Crystal & Symmetry & System & Functional & Remark & Result \\
\hline
BaCuSi & No. 194 & - & DFT (r2SCAN) & - & surface energy for the energetically favored orientation and termination 0.32 J/m2; electron work function for the energetically most favorable surface orientation and termination 2.30 eV \\
TiMoN$_2$ & No. 59 & - & DFT (r2SCAN) & - & mass per unit volume 7.39 g/cm3; formation energy with respect to competing phases 51 meV atom⁻¹; E$_{coh}$ 6.17 eV atom⁻¹; N(E$_F$) 0.17 per eV per atom \\
MnPtAl & P63/mmc & (10-12) surface & DFT (r2SCAN) & - & E$_{surf}$ 1.55 J/m2 \\
Cs$_2$PdC$_2$ & No. 164 & - & hybrid DFT (HSE06) & - & calculated E$_g$^dir 2.61 eV; calculated band gap including spin-orbit coupling 2.49 eV \\
D03 Fe$_3$Co & - & Si$_\text{i}$ defect & DFT (r2SCAN) & sensitive to the k-mesh, with the framework broken & E$_{bind}$ (single Si interstitial) -3.89 eV \\
KLi$_2$BN$_2$ & No. 139 & - & DFT (r2SCAN) & - & shear modulus 31 GPa; Young modulus 79 GPa \\
ZnHf(BO$_3$)$_2$ & No. 148 & - & r2SCAN+rVV10 & - & K$_0$ 173 GPa \\
Sc$_3$SnO & No. 127 & (100) surface plane & DFT (r2SCAN) & - & work function 2.68 eV \\